DFT results

compound	case	functional	remark	result
NH₂/H-terminated Si(100)-(2×1) (one of each per dimer, all NH₂ on the same side of the dimer row)	surface Si atom (bonded to N and 2 Si, and to F of the adsorbate; 1.6 Å below the adsorbate-free surface's top heavy atom) beside reacted F2 (split into 2 × F (on Si)), coverage 0.85 per nm²	r2SCAN on r2SCAN+rVV10 geometries	other products may be lower	net Bader charge of the silicon atom in the ground state 1.50 e; Bader atomic charge q(Si) in the core-hole final state, hole charge counted 0.79 e
beta-silicon nitride	complex of C replacing Si and C replacing N (C_Si–C_N), charge +3, on the N site with 3 Si at 1.73 to 1.74 Å	r²SCAN	-	net atomic charge from Bader analysis for one Si atom 3.1 Å from the center of the defect 3.07 e; average Bader charge of 2 Si atoms 3.2 Å from the defect center 3.08 e; net atomic charge from Bader analysis for one Si atom 3.3 Å from the center of the defect 3.07 e; net atomic charge from Bader analysis for one Si atom 3.4 Å from the center of the defect 3.05 e; net atomic charge from Bader analysis for one Si atom 3.5 Å from the center of the defect 3.04 e; net atomic charge from Bader analysis for one Si atom 3.6 Å from the center of the defect 3.08 e
bare CoSi2(111), ending in a Si-Co-Si trilayer	surface Si atom (bonded to 4 Co and 2 Si, and to N of the adsorbate; 1.3 Å below the adsorbate-free surface's top heavy atom) beside reacted NF3 (split into N (on Co and Si) and 3 × F (on Si)), coverage 0.91 per nm²	r2SCAN on r2SCAN+rVV10 geometries	other products may be lower	net Bader charge of the silicon atom in the ground state 1.23 e; Bader atomic charge q(Si) in the core-hole final state, hole charge counted 0.24 e
gaseous diiodosilane (SiH2I2)	Si atom (bonded to 2 H and 2 I), isolated molecule	r2SCAN on r2SCAN+rVV10 geometries	-	net Bader charge of the silicon atom in the ground state 2.35 e; Bader atomic charge q(Si) in the core-hole final state, hole charge counted 1.05 e